Calculated properties

According to GGA-PBEsol, PtIr3Ge4 (space group Pm) has a mean density of states in a window of roughly ±0.2 eV centred on EF of 0.332 states/eV per atom.

At the GGA-PBEsol level, ScNbCS (space group R3m, #160) (-1.6% axial strain in the [0001] direction) shows a mean density of states in a window of roughly ±0.2 eV centred on EF of 0.298 states/eV per atom, an average band velocity magnitude at EF of 3.422 10⁵ m/s, a strain energy of 2.956 meV per atom and an axial stress under uniaxial loading (tensile positive) of -3.736 GPa.

At the GGA-PBEsol level, IrNiSi (space group F-43m, #216) shows a mean density of states in a window of roughly ±0.2 eV centred on EF of 0.813 states/eV per atom and an average band velocity magnitude at EF of 3.635 10⁵ m/s.

According to SCAN, MnCo (space group Pm-3m, #221) has a mean density of states in a window of roughly ±0.2 eV centred on EF of 0.780 states/eV per atom, an average band velocity magnitude at EF of 3.465 10⁵ m/s, a spin polarisation in the vicinity of the Fermi level of 74.29 % and a maximum atom-resolved spin moment of 3.055 μ_B.

At the GGA-PBE level, stumpflite (PtSb) shows a mean density of states in a window of roughly ±0.2 eV centred on EF of 0.486 states/eV per atom and an average band velocity magnitude at EF of 7.445 10⁵ m/s.

According to r²SCAN, VSi (space group Cmmm, #65) has a mean density of states in a window of roughly ±0.2 eV centred on EF of 0.636 states/eV per atom and an average band velocity magnitude at EF of 4.898 10⁵ m/s.

At the TPSS level, NbZrO4 (space group P4/mmm, #123) (+2.4% axial strain in the [110] direction) shows a mean density of states in a window of roughly ±0.2 eV centred on EF of 0.716 states/eV per atom.

According to GGA-PBE, ordered Zr0.5Ti0.5N (space group R-3m, #166) has a mean density of states in a window of roughly ±0.2 eV centred on EF of 0.403 states/eV per atom and an average band velocity magnitude at EF of 6.617 10⁵ m/s.